Calculated properties

formula & space group & method & remark & enthalpy of mixing ΔH_mix from the P4/mmm end members CaLaIr4P4 and CaLaIr4As4 [meV per atom] \\
\hline
Ca2La2Ir8As5P3 & Imm2 & DFT-PBEsol & doubtful: the cell and its end members may not have kept one structure & -8.124 \\